Computed values

Q: What does HSE give for the tungsten–scandium complex (W_Hf–Sc_Hf) in ordered Hf0.5Zr0.5O2 [Pc] (polar orthorhombic phase, Hf and Zr in alternate (001) planes, charge 0, spin 1/2, about C1 symmetry, nucleus: Sc with 7 O at 2.06 to 2.49 Å, part of the defect, 3.57 Å from the atom with the most spin) (remark: transition-metal guests' couplings missed their lab check)?
A: The principal ⁴⁵Sc hyperfine value (smallest in size) is 0.38 MHz, the principal ⁴⁵Sc hyperfine value (middle in size) is -0.64 MHz, the principal ⁴⁵Sc hyperfine value (largest in size) is -0.85 MHz and the core-polarization part of the isotropic ⁴⁵Sc hyperfine coupling is -0.11 MHz.

Task: estimate the HSE result for the vacancy–scandium complex (V_O–Sc_Zr) in monoclinic O2Zr (charge 0, spin 1/2, on the O site with 3 Zr at a mean 2.09 Å, about C1 symmetry, nucleus: Sc with 6 O at 2.06 to 2.22 Å, part of the defect, 4.16 Å from the atom with the most spin) (remark: transition-metal guests' couplings missed their lab check).
Answer: principal ⁴⁵Sc hyperfine value (smallest in size) 24.6 MHz, principal ⁴⁵Sc hyperfine value (middle in size) 29.2 MHz, principal ⁴⁵Sc hyperfine value (largest in size) 47.1 MHz and core-polarization part of the isotropic ⁴⁵Sc hyperfine coupling -7.55 MHz